Calculated properties

Compound  Symmetry  Case  Method  Remark  Result
CaPtGeSi2  I4mm, no. 107  -  AM05  -  density of states within about 0.2 eV of the Fermi level 0.272 states/eV per atom
ε-Ag3Sn  Pmmn  -  WC  -  density of states within about 0.2 eV of the Fermi level 0.267 states/eV per atom
Gd2Cu2GeSn  P-6m2, no. 187  -  DFT (LDA)  -  density of states within about 0.2 eV of the Fermi level 0.325 states/eV per atom; spin polarisation near the Fermi level 19.70 %; largest spin moment on one atom 6.929 μB
TaW4  R-3m, no. 166  (11-20) plane strained biaxially by +2%, remaining dimensions unchanged  DFT-HSE06  -  density of states within about 0.2 eV of the Fermi level 0.321 states/eV per atom; energy relative to the unstrained cell 25.73 meV/atom; mean in-plane stress, positive in tension 12.40 GPa
YAuSi  P-6m2, no. 187  -  DFT-PBEsol  -  density of states within about 0.2 eV of the Fermi level 0.465 states/eV per atom; mean Fermi velocity 6.008 10⁵ m/s; shear modulus (Hill average) 48.04 GPa; Young's modulus (Hill average) 123.3 GPa; elastic constant C11 237.7 GPa; elastic constant C12 90.06 GPa
PtPdNi2Si2  P3m1, no. 156  -  N12  doubtful: it relaxed to a cell whose proportions differ from the given one's by over 8%  density of states within about 0.2 eV of the Fermi level 0.496 states/eV per atom
Cu2Te2S  C2/m  +3% biaxial strain in the (001) plane, other dimensions held  DFT-PBEsol  -  density of states within about 0.2 eV of the Fermi level 0.479 states/eV per atom; energy relative to the unstrained cell 16.11 meV/atom; mean in-plane stress, positive in tension 3.663 GPa
1T-vanadium diselenide  -  -  BEEF-vdW  doubtful: it relaxed to a cell whose proportions differ from the given one's by over 8%  density of states within about 0.2 eV of the Fermi level 0.496 states/eV per atom; mean Fermi velocity 2.783 10⁵ m/s; spin polarisation near the Fermi level 6.22 %; largest spin moment on one atom 0.895 μB
Al5Si  Cmmm, no. 65  -  DFT-HSE06  -  density of states within about 0.2 eV of the Fermi level 0.345 states/eV per atom
MoPt2Ni  P4/mmm, no. 123  -  PBEsol+SOC  -  density of states within about 0.2 eV of the Fermi level 1.339 states/eV per atom; largest spin moment on one atom 0.846 μB; largest orbital moment on one atom, in size 0.028 μB
YAl2Ga2  I4/mmm, no. 139  -  DFT-PBEsol  -  density of states within about 0.2 eV of the Fermi level 0.558 states/eV per atom; Drude plasma energy (mean over directions) 5.860 eV; Drude plasma energy (in the basal plane) 6.293 eV; Drude plasma energy (along c) 4.880 eV; resistivity times mean free path, ρλ (mean over directions) 10.54 10⁻¹⁶ Ω m²; resistivity times mean free path, ρλ (in the basal plane) 9.805 10⁻¹⁶ Ω m²
Mg4Al  Immm  -  optPBE-vdW  -  density of states within about 0.2 eV of the Fermi level 0.409 states/eV per atom